InGaZnO<sub>4</sub> (amorphous, low density, 4.75 g/cm³), O atom (bonded to 1 In, 1 Ga and 1 Zn at 1.83 to 2.09 Å) (the lower in coupling of 2 such), pristine, quenched model 7 by HSE06 on r2SCAN geometries (remark: such values missed their lab check; a learned potential made the glass) → C_Q (e²qQ/h) of ¹⁷O 4.32 MHz